Relaxed structures from a DFT study of Te on Se's site beside a vacancy of Se across the layer in free-standing monolayer 2H-WSe2

They can include metastable forms and reference structures, such as a clean host or a free molecule. Learned potentials proposed many of the starting structures, and made any amorphous part.

A slab (Se70TeW36, charge +2), relaxed in r2SCAN+rVV10:
107
Lattice="19.7951 0 0 -9.8975 17.143 0 0 0 19" pbc="T T F"
Se 9.897 7.614 7.544
Se 6.564 1.898 7.578
Se 9.897 1.897 7.565
Se 13.234 1.901 7.58
Se 4.915 4.737 7.578
Se 14.878 4.737 7.58
Se 8.234 4.757 7.55
Se 11.563 4.755 7.551
Se -3.272 7.59 7.576
Se -0.001 7.558 7.612
Se 3.272 7.593 7.575
Se 6.592 7.614 7.552
Se 13.205 7.615 7.553
Se -4.947 10.472 7.564
Se -1.651 10.463 7.577
Se 1.652 10.462 7.577
Se 4.946 10.473 7.564
Se 8.244 10.492 7.553
Se 11.552 10.49 7.553
Se -3.307 13.345 7.577
Se -0.001 13.33 7.576
Se 3.309 13.348 7.576
Se -6.619 13.371 7.582
Se 6.62 13.37 7.583
Se 9.896 13.364 7.586
Se -5.004 16.214 7.618
Se -1.669 16.198 7.576
Se 1.671 16.197 7.576
Se 5.003 16.215 7.62
Se 3.158 1.906 7.676
Se 16.638 1.906 7.679
Se -1.59 4.645 7.68
Se 1.589 4.645 7.678
Se -8.32 16.304 7.688
Se 8.321 16.307 7.688
W 8.239 2.861 9.226
W 11.554 2.859 9.227
W 6.583 5.708 9.222
W 9.899 5.704 9.211
W 13.209 5.711 9.224
W -4.94 8.556 9.227
W 4.944 8.556 9.226
W 8.25 8.576 9.211
W 11.544 8.574 9.212
W -6.597 11.44 9.228
W -3.305 11.431 9.234
W 0.002 11.418 9.24
W 3.304 11.434 9.234
W 6.596 11.437 9.228
W 9.899 11.427 9.228
W -1.65 14.293 9.241
W 1.649 14.29 9.241
W 0.002 17.135 9.235
W 3.27 0.02 9.332
W 6.58 0.005 9.255
W 13.213 0.008 9.256
W 16.526 0.02 9.333
W 4.935 2.852 9.267
W 14.864 2.853 9.27
W 0.001 5.681 9.327
W 3.298 5.707 9.262
W 16.496 5.704 9.264
W -1.642 8.559 9.254
W 1.64 8.557 9.253
W -4.957 14.285 9.256
W 4.96 14.285 9.257
W 8.263 14.302 9.274
W 11.531 14.299 9.273
W 0.001 0.113 9.441
W -1.529 2.788 9.418
W 1.524 2.785 9.411
Se 6.609 1.912 10.916
Se 9.896 1.907 10.889
Se 13.187 1.914 10.917
Se 4.958 4.763 10.917
Se 8.247 4.769 10.884
Se 11.548 4.767 10.885
Se 14.835 4.764 10.918
Se -3.303 7.622 10.916
Se -0.001 7.628 10.946
Se 3.304 7.623 10.915
Se 6.607 7.619 10.883
Se 9.897 7.613 10.875
Se 13.189 7.621 10.885
Se -4.955 10.467 10.892
Se -1.656 10.48 10.906
Se 1.657 10.478 10.906
Se 4.953 10.467 10.892
Se 8.246 10.471 10.888
Se 11.551 10.47 10.888
Se -6.602 13.324 10.918
Se -3.294 13.33 10.909
Se -0.001 13.329 10.904
Se 3.295 13.331 10.91
Se 6.604 13.323 10.919
Se 9.897 13.309 10.923
Se -4.94 16.178 10.944
Se -1.649 16.195 10.909
Se 1.65 16.194 10.909
Se 4.938 16.178 10.944
Se 3.31 1.931 10.987
Se 16.484 1.93 10.992
Se -1.679 4.764 10.986
Se 1.68 4.761 10.982
Se -8.253 16.16 11.004
Se 8.255 16.16 11.005
Te 0 1.904 11.456

A slab (Se70TeW36, charge +1, net moment 1 μB), relaxed in r2SCAN+rVV10:
107
Lattice="19.7951 0 0 -9.8975 17.143 0 0 0 19" pbc="T T F"
Se 9.896 7.617 7.547
Se 6.561 1.898 7.583
Se 9.896 1.899 7.568
Se 13.237 1.902 7.587
Se 4.915 4.741 7.583
Se 14.876 4.741 7.587
Se 8.237 4.756 7.556
Se 11.56 4.753 7.557
Se -3.275 7.585 7.585
Se -0.003 7.557 7.619
Se 3.275 7.589 7.583
Se 6.589 7.612 7.556
Se 13.208 7.615 7.557
Se -4.948 10.475 7.567
Se -1.647 10.462 7.582
Se 1.649 10.459 7.582
Se 4.945 10.476 7.568
Se 8.247 10.491 7.557
Se 11.55 10.488 7.558
Se -3.309 13.342 7.582
Se -0.001 13.332 7.579
Se 3.312 13.346 7.582
Se -6.616 13.37 7.586
Se 6.618 13.369 7.587
Se 9.895 13.367 7.588
Se -5.003 16.217 7.62
Se -1.665 16.197 7.581
Se 1.668 16.194 7.581
Se 5.002 16.22 7.624
Se 3.163 1.907 7.682
Se 16.635 1.906 7.685
Se -1.588 4.644 7.687
Se 1.585 4.643 7.682
Se -8.319 16.303 7.687
Se 8.319 16.308 7.687
W 8.238 2.858 9.229
W 11.554 2.854 9.23
W 6.587 5.707 9.227
W 9.9 5.709 9.215
W 13.203 5.712 9.229
W -4.941 8.562 9.23
W 4.945 8.56 9.229
W 8.247 8.575 9.215
W 11.546 8.571 9.215
W -6.601 11.439 9.231
W -3.303 11.426 9.238
W 0.002 11.422 9.244
W 3.3 11.431 9.238
W 6.599 11.435 9.23
W 9.899 11.432 9.23
W -1.653 14.29 9.244
W 1.651 14.287 9.244
W 0.003 17.14 9.238
W 3.27 0.018 9.334
W 6.582 0.002 9.258
W 13.209 0.006 9.259
W 16.528 0.018 9.337
W 4.933 2.857 9.269
W 14.869 2.858 9.274
W 0.001 5.679 9.333
W 3.293 5.7 9.269
W 16.5 5.695 9.272
W -1.647 8.56 9.258
W 1.643 8.556 9.257
W -4.957 14.291 9.258
W 4.961 14.291 9.259
W 8.262 14.303 9.275
W 11.533 14.298 9.273
W 0 0.119 9.432
W -1.543 2.795 9.429
W 1.533 2.789 9.418
Se 6.606 1.91 10.916
Se 9.895 1.909 10.893
Se 13.189 1.913 10.918
Se 4.959 4.767 10.92
Se 8.25 4.767 10.886
Se 11.545 4.764 10.888
Se 14.83 4.768 10.922
Se -3.306 7.62 10.917
Se -0.002 7.63 10.947
Se 3.308 7.622 10.916
Se 6.605 7.618 10.886
Se 9.896 7.616 10.877
Se 13.191 7.622 10.888
Se -4.956 10.471 10.894
Se -1.653 10.479 10.909
Se 1.655 10.476 10.909
Se 4.952 10.47 10.893
Se 8.249 10.471 10.888
Se 11.548 10.469 10.888
Se -6.601 13.325 10.918
Se -3.297 13.328 10.91
Se -0.002 13.331 10.907
Se 3.299 13.33 10.911
Se 6.603 13.322 10.918
Se 9.896 13.314 10.923
Se -4.939 16.181 10.947
Se -1.647 16.194 10.909
Se 1.648 16.191 10.911
Se 4.936 16.182 10.946
Se 3.313 1.93 10.99
Se 16.48 1.928 11
Se -1.679 4.766 10.997
Se 1.679 4.76 10.99
Se -8.258 16.161 10.999
Se 8.259 16.163 11.001
Te 0 1.904 11.453

A slab (Se70TeW36), relaxed in r2SCAN+rVV10:
107
Lattice="19.7951 0 0 -9.8975 17.143 0 0 0 19" pbc="T T F"
Se 9.897 7.618 7.549
Se 6.557 1.901 7.59
Se 9.898 1.901 7.57
Se 13.238 1.901 7.591
Se 4.918 4.743 7.59
Se 14.877 4.743 7.59
Se 8.237 4.754 7.56
Se 11.558 4.754 7.56
Se -3.276 7.585 7.59
Se 0 7.557 7.626
Se 3.276 7.585 7.591
Se 6.586 7.613 7.56
Se 13.209 7.613 7.56
Se -4.946 10.477 7.569
Se -1.646 10.46 7.586
Se 1.646 10.459 7.586
Se 4.946 10.477 7.57
Se 8.247 10.489 7.56
Se 11.549 10.488 7.56
Se -3.311 13.344 7.586
Se 0 13.333 7.582
Se 3.311 13.344 7.586
Se -6.616 13.37 7.59
Se 6.615 13.37 7.59
Se 9.897 13.368 7.59
Se -5.002 16.221 7.625
Se -1.665 16.195 7.586
Se 1.665 16.195 7.586
Se 5.002 16.221 7.626
Se 3.164 1.907 7.689
Se 16.632 1.907 7.689
Se -1.585 4.643 7.69
Se 1.584 4.642 7.69
Se -8.319 16.306 7.689
Se 8.318 16.305 7.69
W 9.898 0.001 9.24
W 8.24 2.854 9.232
W 11.555 2.855 9.232
W 6.592 5.71 9.231
W 9.897 5.713 9.216
W 13.203 5.71 9.231
W -4.943 8.565 9.232
W 4.943 8.565 9.232
W 8.247 8.571 9.216
W 11.548 8.571 9.216
W -6.601 11.435 9.232
W -3.301 11.427 9.24
W 0 11.425 9.246
W 3.301 11.427 9.241
W 6.6 11.436 9.232
W 9.898 11.435 9.231
W -1.652 14.287 9.246
W 1.652 14.287 9.246
W 3.268 0.017 9.339
W 6.585 0.003 9.261
W 13.209 0.003 9.261
W 16.526 0.018 9.339
W 4.928 2.861 9.275
W 14.868 2.861 9.276
W 0 5.678 9.339
W 3.292 5.693 9.276
W 16.502 5.693 9.276
W -1.647 8.558 9.261
W 1.647 8.558 9.261
W -4.959 14.294 9.261
W 4.959 14.294 9.261
W 8.262 14.3 9.275
W 11.532 14.302 9.275
W 0 0.12 9.431
W -1.544 2.796 9.431
W 1.545 2.795 9.431
Se 6.605 1.912 10.918
Se 9.898 1.91 10.896
Se 13.19 1.912 10.918
Se 4.964 4.77 10.923
Se 8.253 4.765 10.887
Se 11.542 4.765 10.888
Se 14.831 4.77 10.923
Se -3.309 7.62 10.918
Se 0 7.632 10.948
Se 3.309 7.62 10.918
Se 6.604 7.62 10.888
Se 9.897 7.619 10.879
Se 13.191 7.62 10.887
Se -4.955 10.472 10.896
Se -1.653 10.478 10.91
Se 1.653 10.478 10.911
Se 4.954 10.472 10.896
Se 8.249 10.47 10.887
Se 11.546 10.469 10.888
Se -6.602 13.323 10.917
Se -3.299 13.328 10.911
Se 0 13.333 10.909
Se 3.299 13.328 10.911
Se 6.602 13.323 10.918
Se 9.898 13.315 10.923
Se -4.937 16.183 10.949
Se -1.646 16.192 10.91
Se 1.646 16.192 10.911
Se 4.937 16.183 10.949
Se 3.317 1.928 11
Se 16.479 1.929 11
Se -1.679 4.764 11
Se 1.679 4.763 11
Se -8.261 16.162 10.999
Se 8.26 16.162 10.999
Te 0 1.903 11.451

A slab (Se70TeW36), relaxed in HSE06:
107
Lattice="19.7233 0 0 -9.8616 17.0809 0 0 0 19" pbc="T T F"
Se 6.534 1.894 7.603
Se 9.861 1.894 7.583
Se 13.189 1.894 7.603
Se 4.9 4.727 7.602
Se 8.207 4.737 7.573
Se 11.515 4.737 7.573
Se 14.822 4.728 7.602
Se 0 7.531 7.639
Se -3.264 7.559 7.603
Se 3.264 7.558 7.603
Se 6.562 7.586 7.573
Se 9.861 7.591 7.562
Se 13.16 7.586 7.573
Se -4.928 10.44 7.583
Se -1.641 10.423 7.599
Se 1.64 10.423 7.599
Se 4.927 10.44 7.583
Se 8.216 10.451 7.573
Se 11.506 10.451 7.573
Se -6.592 13.321 7.603
Se -3.3 13.296 7.599
Se 0 13.285 7.595
Se 3.299 13.296 7.599
Se 6.591 13.321 7.603
Se 9.861 13.32 7.602
Se -1.659 16.137 7.599
Se 1.659 16.137 7.599
Se -4.984 16.162 7.638
Se 4.984 16.162 7.639
Se 3.155 1.9 7.699
Se 16.567 1.901 7.699
Se -1.58 4.63 7.699
Se 1.579 4.63 7.7
Se -8.287 16.244 7.698
Se 8.285 16.245 7.7
W 9.861 0.001 9.25
W 8.21 2.845 9.241
W 11.513 2.845 9.241
W 6.568 5.69 9.24
W 9.861 5.693 9.225
W 13.154 5.69 9.24
W -4.926 8.534 9.241
W 4.925 8.534 9.241
W 8.217 8.541 9.225
W 11.505 8.541 9.225
W -6.577 11.394 9.241
W -3.289 11.387 9.249
W 3.288 11.386 9.25
W 6.576 11.394 9.241
W 9.861 11.394 9.239
W 3.255 0.018 9.347
W 6.562 0.004 9.27
W 13.161 0.004 9.27
W 16.467 0.019 9.347
W 4.909 2.851 9.284
W 14.813 2.851 9.284
W -0.001 5.658 9.347
W 3.279 5.673 9.284
W 16.442 5.674 9.283
W -1.641 8.528 9.27
W 1.641 8.528 9.27
W 0 11.384 9.256
W -4.941 14.242 9.27
W -1.647 14.236 9.255
W 1.646 14.236 9.256
W 4.94 14.243 9.27
W 8.232 14.25 9.283
W 11.491 14.25 9.283
W -0.001 0.112 9.436
W -1.547 2.792 9.436
W 1.546 2.791 9.437
Se 6.581 1.906 10.923
Se 9.861 1.905 10.901
Se 13.142 1.906 10.923
Se 8.222 4.749 10.893
Se 11.5 4.749 10.893
Se 4.946 4.753 10.927
Se 14.776 4.754 10.928
Se -3.298 7.594 10.923
Se 3.297 7.593 10.923
Se 6.58 7.593 10.893
Se 9.861 7.592 10.884
Se 13.142 7.593 10.893
Se -4.937 10.435 10.901
Se -1.648 10.441 10.916
Se 1.647 10.441 10.917
Se 4.936 10.435 10.902
Se 8.219 10.432 10.893
Se 11.504 10.432 10.893
Se -6.579 13.275 10.922
Se -3.288 13.281 10.916
Se 0 13.285 10.914
Se 3.287 13.281 10.917
Se 6.578 13.275 10.923
Se 9.861 13.267 10.927
Se -1.64 16.134 10.916
Se 1.639 16.134 10.917
Se 3.305 1.923 11.005
Se 16.418 1.924 11.005
Se -1.675 4.748 11.005
Se 1.674 4.747 11.005
Se 0 7.606 10.954
Se -8.232 16.103 11.005
Se -4.92 16.125 10.953
Se 4.919 16.125 10.954
Se 8.231 16.104 11.005
Te 0 1.897 11.438

A slab (Se70TeW36, charge -1, net moment 1 μB), relaxed in r2SCAN+rVV10:
107
Lattice="19.7951 0 0 -9.8975 17.143 0 0 0 19" pbc="T T F"
Se 6.556 1.893 7.589
Se 9.898 1.9 7.572
Se 13.239 1.905 7.598
Se 4.906 4.733 7.585
Se 8.233 4.75 7.559
Se 14.875 4.748 7.61
Se 11.557 4.755 7.567
Se -3.281 7.589 7.602
Se -0.005 7.559 7.628
Se 3.267 7.58 7.583
Se 6.582 7.61 7.556
Se 9.895 7.618 7.551
Se 13.206 7.614 7.568
Se -4.945 10.478 7.576
Se -1.646 10.459 7.588
Se 1.646 10.461 7.582
Se 4.946 10.477 7.565
Se 8.248 10.491 7.56
Se 11.549 10.489 7.564
Se -3.306 13.34 7.59
Se 0.003 13.333 7.581
Se 3.315 13.347 7.581
Se -6.609 13.366 7.597
Se 6.621 13.378 7.587
Se 9.902 13.374 7.597
Se -4.988 16.209 7.629
Se -1.659 16.192 7.587
Se 1.67 16.197 7.585
Se 5.01 16.228 7.626
Se 3.164 1.877 7.676
Se 16.63 1.933 7.709
Se 1.563 4.619 7.695
Se -1.605 4.666 7.691
Se -8.284 16.291 7.673
Se 8.352 16.323 7.711
W 9.901 -0.001 9.24
W 8.236 2.851 9.23
W 11.55 2.854 9.236
W 6.583 5.704 9.224
W 9.891 5.712 9.217
W 13.196 5.715 9.241
W -4.948 8.571 9.24
W 4.936 8.562 9.224
W 8.242 8.571 9.212
W 11.544 8.573 9.22
W -6.599 11.434 9.237
W -3.297 11.427 9.245
W 0.003 11.426 9.245
W 3.301 11.428 9.234
W 6.599 11.44 9.227
W 9.899 11.436 9.232
W -1.646 14.284 9.248
W 1.656 14.287 9.243
W 13.211 0.003 9.263
W 16.525 0.027 9.341
W 4.922 2.849 9.27
W 14.858 2.864 9.294
W -3.297 5.708 9.295
W -0.019 5.687 9.343
W 3.282 5.688 9.268
W -1.647 8.564 9.267
W 1.645 8.56 9.257
W -8.25 14.3 9.283
W -4.949 14.288 9.268
W 4.961 14.297 9.257
W 8.265 14.303 9.279
W -6.611 17.137 9.345
W -3.305 17.14 9.263
W 0.09 0.104 9.442
W 1.529 2.733 9.41
W -1.595 2.873 9.473
Se 6.599 1.91 10.916
Se 9.892 1.909 10.896
Se 13.18 1.908 10.925
Se 4.951 4.763 10.912
Se 8.242 4.763 10.883
Se 11.533 4.765 10.891
Se 14.821 4.776 10.938
Se -3.313 7.637 10.928
Se 3.303 7.612 10.911
Se 6.596 7.616 10.879
Se 9.889 7.619 10.877
Se 13.184 7.625 10.895
Se -4.953 10.476 10.902
Se -1.647 10.482 10.915
Se 1.658 10.478 10.906
Se 4.953 10.47 10.887
Se 8.245 10.47 10.883
Se 11.543 10.471 10.891
Se -6.595 13.317 10.924
Se -3.29 13.326 10.916
Se 0.008 13.332 10.908
Se 3.304 13.329 10.905
Se 6.603 13.327 10.915
Se 9.897 13.317 10.924
Se -1.638 16.189 10.912
Se 1.65 16.19 10.91
Se 4.944 16.183 10.947
Se 3.31 1.92 10.994
Se 16.451 1.917 11.022
Se 1.667 4.74 10.977
Se -1.688 4.816 11.039
Se 0.005 7.637 10.951
Se -8.23 16.143 11.025
Se -4.92 16.175 10.958
Se 8.267 16.172 10.991
Te -0.027 1.906 11.449

A slab (Se70TeW36, charge -1, net moment 1 μB), relaxed in HSE06:
107
Lattice="19.7233 0 0 -9.8616 17.0809 0 0 0 19" pbc="T T F"
Se 6.529 1.888 7.596
Se 9.862 1.894 7.579
Se 13.195 1.899 7.603
Se 4.889 4.72 7.594
Se 8.204 4.734 7.567
Se 11.517 4.738 7.574
Se 14.826 4.731 7.614
Se -0.004 7.541 7.639
Se -3.266 7.565 7.611
Se 3.257 7.556 7.597
Se 6.559 7.584 7.568
Se 9.861 7.591 7.562
Se 13.161 7.588 7.577
Se -4.925 10.441 7.587
Se -1.639 10.425 7.6
Se 1.641 10.426 7.595
Se 4.928 10.44 7.579
Se 11.508 10.45 7.577
Se 8.219 10.451 7.574
Se -6.586 13.315 7.611
Se -3.296 13.294 7.6
Se 0.003 13.286 7.592
Se 3.304 13.299 7.593
Se 6.598 13.324 7.603
Se 9.867 13.32 7.614
Se -1.655 16.135 7.595
Se 1.664 16.139 7.593
Se -4.976 16.153 7.639
Se 4.993 16.167 7.636
Se 3.139 1.88 7.693
Se 16.583 1.928 7.721
Se 1.555 4.624 7.694
Se -1.587 4.661 7.69
Se -8.26 16.222 7.689
Se 8.318 16.245 7.721
W 9.865 0.001 9.244
W 8.205 2.841 9.234
W 11.511 2.844 9.239
W 6.561 5.685 9.231
W 9.857 5.69 9.222
W 13.152 5.694 9.244
W -4.928 8.54 9.246
W 4.92 8.531 9.235
W 8.213 8.538 9.222
W 11.505 8.54 9.227
W -6.573 11.389 9.246
W 3.29 11.389 9.244
W 6.576 11.394 9.239
W 9.864 11.389 9.244
W 1.65 14.237 9.25
W 6.567 0 9.267
W 13.164 0.005 9.266
W 16.47 0.019 9.345
W 4.901 2.844 9.274
W 14.809 2.855 9.294
W -3.279 5.687 9.296
W 3.27 5.669 9.275
W -1.641 8.537 9.275
W 1.64 8.533 9.267
W -3.285 11.388 9.253
W 0.003 11.388 9.254
W -8.219 14.243 9.296
W -4.932 14.237 9.275
W -1.641 14.235 9.253
W 4.943 14.244 9.266
W 8.234 14.244 9.293
W 1.503 2.764 9.413
W -0.014 5.677 9.351
W -6.595 17.076 9.351
W 0.074 0.059 9.465
W -1.558 2.879 9.467
Se 6.573 1.905 10.915
Se 9.858 1.904 10.895
Se 13.138 1.904 10.923
Se 4.935 4.746 10.915
Se 8.214 4.745 10.885
Se 11.495 4.747 10.891
Se 14.772 4.757 10.934
Se -3.3 7.607 10.93
Se 3.293 7.586 10.916
Se 6.573 7.587 10.885
Se 9.856 7.588 10.881
Se 13.14 7.595 10.897
Se -4.933 10.437 10.906
Se -1.642 10.448 10.919
Se 1.651 10.445 10.913
Se 4.934 10.431 10.895
Se 8.216 10.428 10.891
Se 11.504 10.428 10.897
Se -6.567 13.265 10.929
Se -3.278 13.281 10.919
Se 0.006 13.288 10.911
Se 3.29 13.283 10.911
Se 6.575 13.273 10.923
Se 9.862 13.261 10.934
Se -1.634 16.135 10.912
Se 1.644 16.135 10.91
Se 4.925 16.128 10.948
Se 3.286 1.92 10.987
Se 16.407 1.915 11.011
Se 1.663 4.731 10.987
Se -1.679 4.797 11.039
Se 0.004 7.618 10.958
Se -8.19 16.074 11.039
Se -4.905 16.121 10.957
Se 8.221 16.099 11.009
Te -0.022 1.885 11.438

A slab (Se70TeW36, charge -2), relaxed in r2SCAN+rVV10:
107
Lattice="19.7951 0 0 -9.8975 17.143 0 0 0 19" pbc="T T F"
Se 8.23 4.748 7.54
Se 6.575 7.61 7.536
Se 9.893 7.62 7.531
Se 4.942 10.479 7.545
Se 8.244 10.498 7.537
Se 11.549 10.495 7.541
Se 3.197 1.849 7.632
Se 6.565 1.887 7.571
Se 9.901 1.898 7.558
Se 13.239 1.904 7.586
Se 4.895 4.728 7.57
Se 11.553 4.755 7.551
Se 14.868 4.75 7.602
Se -0.01 7.547 7.614
Se -3.279 7.585 7.588
Se 3.258 7.574 7.561
Se 13.205 7.616 7.551
Se -4.941 10.476 7.558
Se -1.643 10.452 7.574
Se 1.644 10.457 7.565
Se -3.297 13.335 7.573
Se 0.007 13.33 7.566
Se 3.315 13.349 7.565
Se -6.6 13.368 7.574
Se 6.618 13.39 7.562
Se 9.901 13.391 7.572
Se -4.967 16.199 7.607
Se -1.65 16.188 7.572
Se 1.675 16.197 7.573
Se 5.01 16.237 7.614
Se -8.251 16.296 7.63
Se 16.625 1.946 7.702
Se -1.619 4.642 7.693
Se 1.549 4.575 7.708
Se 8.367 16.364 7.713
W 8.238 2.849 9.213
W 11.549 2.855 9.222
W 6.579 5.702 9.203
W 9.887 5.714 9.197
W 13.188 5.719 9.227
W -4.947 8.571 9.223
W 1.642 8.555 9.24
W 4.927 8.562 9.203
W 8.238 8.575 9.189
W 11.541 8.579 9.198
W -6.597 11.438 9.215
W -3.293 11.423 9.228
W 0.004 11.423 9.23
W 3.3 11.428 9.215
W 6.595 11.449 9.204
W 9.898 11.447 9.205
W -4.939 14.284 9.25
W -1.64 14.28 9.233
W 1.657 14.286 9.229
W 4.961 14.301 9.24
W -3.294 17.134 9.248
W 0.008 17.14 9.227
W 13.212 0.002 9.254
W 16.502 0.053 9.334
W 4.93 2.837 9.253
W 14.845 2.87 9.289
W -0.049 5.688 9.336
W 3.276 5.689 9.252
W 16.485 5.711 9.29
W -1.644 8.56 9.255
W -8.24 14.306 9.257
W 8.26 14.313 9.254
W -6.578 17.124 9.327
W 0.173 0.172 9.399
W 1.559 2.619 9.387
W -1.623 2.86 9.497
Se 6.607 1.906 10.9
Se 9.892 1.909 10.88
Se 13.171 1.911 10.917
Se 1.66 4.707 10.939
Se 4.944 4.76 10.889
Se 8.237 4.765 10.863
Se 11.525 4.77 10.875
Se 14.807 4.784 10.933
Se -3.318 7.64 10.917
Se 0.005 7.631 10.943
Se 3.298 7.608 10.894
Se 6.591 7.618 10.854
Se 9.884 7.625 10.854
Se 13.178 7.633 10.876
Se -4.955 10.478 10.881
Se -1.646 10.478 10.9
Se 1.659 10.475 10.888
Se 4.954 10.472 10.865
Se 8.244 10.479 10.855
Se 11.539 10.48 10.865
Se -6.594 13.321 10.902
Se -3.284 13.32 10.9
Se 0.011 13.328 10.893
Se 3.306 13.327 10.888
Se 6.606 13.337 10.895
Se 9.897 13.332 10.893
Se -4.904 16.164 10.948
Se -1.63 16.185 10.899
Se 1.652 16.187 10.898
Se 4.944 16.182 10.941
Se 8.299 16.203 10.943
Se 3.339 1.904 10.988
Se 16.427 1.926 11.027
Se -1.704 4.82 11.034
Se -8.22 16.145 10.999
Te -0.033 1.918 11.469

A slab (Se70TeW36, charge -2, net moment 2 μB), relaxed in r2SCAN+rVV10:
107
Lattice="19.7951 0 0 -9.8975 17.143 0 0 0 19" pbc="T T F"
Se 6.556 1.897 7.607
Se 9.897 1.899 7.583
Se 13.238 1.897 7.606
Se 4.91 4.739 7.616
Se 14.884 4.74 7.615
Se 8.234 4.752 7.576
Se 11.559 4.753 7.575
Se -3.273 7.585 7.606
Se 0 7.561 7.643
Se 3.273 7.585 7.607
Se 6.584 7.611 7.576
Se 9.897 7.619 7.565
Se 13.21 7.611 7.575
Se -4.944 10.478 7.582
Se -1.645 10.462 7.595
Se 1.646 10.462 7.595
Se 4.944 10.478 7.583
Se 8.247 10.492 7.576
Se 11.548 10.491 7.575
Se -3.308 13.343 7.594
Se 0 13.333 7.592
Se 3.309 13.343 7.595
Se -6.614 13.372 7.607
Se 6.614 13.373 7.606
Se 9.897 13.377 7.615
Se -4.998 16.218 7.643
Se -1.663 16.193 7.595
Se 1.663 16.193 7.594
Se 4.999 16.219 7.643
Se 3.169 1.906 7.703
Se 16.624 1.907 7.7
Se -1.588 4.647 7.704
Se 1.588 4.646 7.704
Se -8.315 16.301 7.702
Se 8.316 16.302 7.705
W 8.242 2.852 9.245
W 11.553 2.852 9.244
W 6.591 5.709 9.246
W 9.897 5.711 9.229
W 13.203 5.71 9.246
W -4.942 8.567 9.244
W 4.942 8.568 9.245
W 8.245 8.572 9.229
W 11.549 8.572 9.229
W -6.597 11.435 9.244
W 6.598 11.436 9.245
W 9.898 11.437 9.246
W 4.931 2.852 9.298
W 14.864 2.853 9.297
W -3.288 5.701 9.297
W 3.287 5.7 9.298
W -1.645 8.568 9.274
W 1.645 8.568 9.274
W -3.297 11.429 9.25
W 0 11.426 9.255
W 3.297 11.429 9.25
W -8.254 14.303 9.297
W -4.947 14.29 9.274
W -1.65 14.285 9.255
W 1.651 14.286 9.255
W 4.949 14.29 9.274
W 8.254 14.302 9.297
W -3.303 17.138 9.275
W 0 17.139 9.25
W 3.303 17.139 9.274
W 3.28 0.01 9.357
W 16.514 0.014 9.357
W 0 5.69 9.356
W 0.003 0.058 9.463
W -1.603 2.826 9.462
W 1.601 2.826 9.464
Se 6.611 1.906 10.932
Se 9.898 1.907 10.906
Se 13.184 1.906 10.931
Se 4.962 4.769 10.939
Se 8.252 4.763 10.899
Se 11.542 4.764 10.899
Se 14.832 4.77 10.938
Se -3.307 7.628 10.931
Se 3.307 7.628 10.932
Se 6.602 7.621 10.899
Se 9.897 7.619 10.888
Se 13.192 7.621 10.899
Se -4.951 10.474 10.906
Se -1.652 10.484 10.922
Se 1.652 10.483 10.922
Se 4.952 10.474 10.906
Se 8.248 10.471 10.899
Se 11.548 10.471 10.899
Se -6.594 13.321 10.931
Se -3.293 13.326 10.922
Se 0 13.332 10.917
Se 3.293 13.327 10.922
Se 6.595 13.322 10.932
Se 9.897 13.317 10.939
Se -1.641 16.187 10.922
Se 1.642 16.187 10.922
Se 3.343 1.91 11.032
Se 16.451 1.912 11.032
Se -1.677 4.795 11.03
Se 1.676 4.794 11.031
Se 0 7.64 10.961
Se -8.231 16.149 11.032
Se -4.929 16.178 10.962
Se 4.93 16.179 10.961
Se 8.233 16.151 11.03
Te -0.001 1.904 11.435

A slab (Se70TeW36, charge +1, net moment 1 μB), relaxed in HSE06:
107
Lattice="19.7233 0 0 -9.8616 17.0809 0 0 0 19" pbc="T T F"
Se 6.537 1.893 7.597
Se 9.861 1.892 7.58
Se 13.188 1.895 7.599
Se 4.899 4.724 7.595
Se 8.206 4.739 7.569
Se 11.518 4.737 7.569
Se 14.822 4.724 7.597
Se -0.002 7.53 7.632
Se -3.263 7.56 7.597
Se 3.263 7.562 7.596
Se 6.566 7.586 7.569
Se 9.861 7.589 7.56
Se 13.159 7.587 7.57
Se -4.929 10.437 7.58
Se -1.642 10.424 7.594
Se 1.643 10.422 7.594
Se 4.927 10.438 7.581
Se 8.216 10.453 7.569
Se 11.508 10.451 7.57
Se -6.593 13.322 7.599
Se -3.298 13.296 7.595
Se -0.001 13.283 7.592
Se 3.299 13.298 7.594
Se 6.594 13.321 7.6
Se 9.86 13.318 7.6
Se -1.661 16.139 7.594
Se 1.662 16.137 7.594
Se -4.985 16.159 7.634
Se 4.985 16.16 7.637
Se 3.153 1.899 7.692
Se 16.572 1.899 7.694
Se -1.583 4.63 7.696
Se 1.582 4.63 7.693
Se -8.287 16.243 7.698
Se 8.287 16.246 7.698
W 8.21 2.848 9.238
W 11.511 2.846 9.239
W 6.563 5.689 9.236
W 9.863 5.688 9.223
W 13.157 5.691 9.237
W -4.924 8.53 9.239
W 4.926 8.529 9.239
W 8.218 8.544 9.224
W 11.504 8.541 9.224
W -6.576 11.397 9.24
W -3.291 11.387 9.247
W 3.289 11.39 9.247
W 6.575 11.395 9.24
W 9.863 11.39 9.239
W 0.002 17.078 9.247
W 3.257 0.02 9.343
W 6.558 0.003 9.267
W 13.162 0.006 9.268
W 16.468 0.019 9.345
W 4.913 2.847 9.279
W 14.815 2.847 9.282
W 0.001 5.658 9.342
W 3.283 5.679 9.278
W 16.439 5.676 9.279
W -1.639 8.529 9.267
W 1.637 8.526 9.267
W 0.001 11.38 9.253
W -4.94 14.239 9.268
W -1.646 14.239 9.253
W 1.645 14.236 9.253
W 4.942 14.238 9.268
W 11.49 14.248 9.282
W 8.232 14.252 9.283
W 0 0.107 9.44
W -1.543 2.788 9.433
W 1.537 2.785 9.425
Se 6.582 1.905 10.921
Se 9.86 1.902 10.899
Se 13.141 1.907 10.922
Se 4.943 4.75 10.925
Se 11.503 4.749 10.893
Se 8.22 4.75 10.892
Se 14.777 4.751 10.926
Se -3.294 7.593 10.922
Se 3.295 7.594 10.921
Se 6.582 7.592 10.892
Se 9.86 7.589 10.883
Se 13.142 7.594 10.893
Se -4.937 10.432 10.9
Se -1.648 10.442 10.915
Se 1.649 10.44 10.915
Se 4.935 10.432 10.899
Se 8.218 10.433 10.894
Se 11.506 10.432 10.894
Se -6.578 13.276 10.924
Se -3.285 13.281 10.915
Se -0.001 13.283 10.912
Se 3.286 13.282 10.916
Se 6.58 13.275 10.924
Se 9.861 13.265 10.927
Se -1.641 16.136 10.915
Se 1.642 16.134 10.916
Se 3.301 1.925 10.998
Se 16.42 1.923 11.004
Se -1.675 4.748 11
Se 1.675 4.745 10.996
Se -0.002 7.602 10.953
Se -8.228 16.102 11.006
Se -4.921 16.122 10.952
Se 4.919 16.123 10.951
Se 8.229 16.103 11.008
Te 0 1.897 11.44
